YAu6Al (space group C2/m) by PET-OMAD-S (machine-learned potential) => bulk modulus B 128 GPa
CdZn3Se3Te (space group R3m) by PET-OMAD-S (machine-learned potential) => bulk modulus B 56 GPa
Cs2O8IBr (space group I-4m2) by MACE-MPA-0 (machine-learned potential) => bulk modulus B 14 GPa
Zr2CrTiMn2 (space group Cmcm) by DFT (PBEsol) => bulk modulus B 174 GPa
AlInGa2P3Sb (space group Pm) by PET-OMat-S (machine-learned potential) => bulk modulus B 62 GPa
V4InC2As (space group P-6m2) by PET-OMat-S (machine-learned potential) => bulk modulus B 161 GPa
Nb8Rh (space group I4/mmm) by PET-MAD-S 1.6 (machine-learned potential) => bulk modulus B 136 GPa
KNaTeBr6 (space group P312) by DFT (PBEsol) => bulk modulus B 9 GPa
MoIr6Ga (space group P4/mmm) by PET-MAD-S 1.6 (machine-learned potential) => bulk modulus B 264 GPa
Ca3NiAl3Si2 (space group P-62m) by DFT (PBEsol) => bulk modulus B 74 GPa
Ta4CN (space group C2/m) by DFT (PBEsol) => bulk modulus B 281 GPa
Sc2FeSiGe (space group C2/m) by DFT (PBEsol) => bulk modulus B 124 GPa